Within r²SCAN, the (100) surface of ThPt2Ge2 (P4/nmm) is found to have a surface formation energy of 1.28 J m⁻².
A (010) slab of AlAsGa₂Te₃ (Cm) was studied in band alignment in G0W0 (on r²SCAN's bands) (remark: a learned potential puts a cut that couldn't be used 0.11 J/m² lower), where its G₀W₀ ionization energy (IE) of the lowest-energy facet equals 6.08 eV and its E_vac − E_CBM (G0W0, most stable face) equals 4.56 eV.
Hf₂PZr (Cmcm) was studied in r²SCAN, where its magnetization M equals 0.00 μ_B/atom.
GeHf₂ (I4/mcm) was studied in r²SCAN, where its G equals 102 GPa and its Young's modulus equals 247 GPa.